{"formula": "CHOH on the (111) surface of rhodium", "xc": "rev-vdW-DF2", "shortest C–Rh bond length between adsorbate and surface [Å]": 2.06, "intra-adsorbate C–H bond length [Å]": 1.11, "intra-adsorbate C–O bond length [Å]": 1.36, "intra-adsorbate O–H bond length [Å]": 0.99}